Within a mean-field microkinetic model on r2SCAN+rVV10//rev-vdW-DF2 (worse than guessing on published processes), molybdenum thermal ALD on the Mo(110) surface by alternating MoOF₄ and N₂H₄ pulses (doses: 10 Pa for 2 s then 100 Pa for 10 s, with 5 s purges) (remark: this model missed its lab check; saturation is unsure, as dense layers rebuild the surface; no growth of Mo, with solid MoN favoured; that may be false, as this functional puts deposition too far uphill) is found to have a net Mo growth per cycle (200 °C) of 0.00 atoms/nm², a net Mo growth per cycle (300 °C) of 0.00 atoms/nm² and a net Mo growth per cycle (400 °C) of 0.00 atoms/nm².
Within a mean-field microkinetic model on RPBE//rev-vdW-DF2 (worse than guessing on published processes), thermal ALD of Mo₃Si on Si-terminated Mo₃Si(110) using MoO₂Cl₂ and then SiH₃N(CH₃)₂ (doses: 10 Pa for 2 s then 100 Pa for 10 s, with 5 s purges) (remark: this model missed its lab check; some by-products' volatility is assumed; saturation is unsure, as dense layers rebuild the surface; no growth of Mo3Si, with solid SiO2 favoured; that may be false, as this functional puts deposition too far uphill) is found to have a net Mo growth per cycle (200 °C) of 0.00 atoms/nm², a net Si growth per cycle (200 °C) of 0.00 atoms/nm², a net Mo growth per cycle (300 °C) of 0.00 atoms/nm², a net Si growth per cycle (300 °C) of 0.00 atoms/nm², a net Mo growth per cycle (400 °C) of 0.023 atoms/nm² and a net Si growth per cycle (400 °C) of 0.045 atoms/nm².
thermal atomic layer deposition of MoSi₂ from Mo(C₆H₆)₂ followed by SiH₃N(CH₃)₂ on the Si-terminated (112) surface of tetragonal MoSi₂ (doses: 10 Pa for 2 s then 100 Pa for 10 s, with 5 s purges) was studied in a mean-field microkinetic model on r2SCAN+rVV10//rev-vdW-DF2 (worse than guessing on published processes) (remark: this model missed its lab check; the model has no sink for the precursor's carbon, so any that stays limits growth; saturation is unsure, as dense layers rebuild the surface; no growth of MoSi2, with solid SiC favoured; that may be false, as this functional puts deposition too far uphill; not yet steady; the lack of growth may be false, as a ligand can't leave in the model), where its net Mo growth per cycle (300 °C) equals 0.019 atoms/nm² and its net Si growth per cycle (300 °C) equals 0.038 atoms/nm².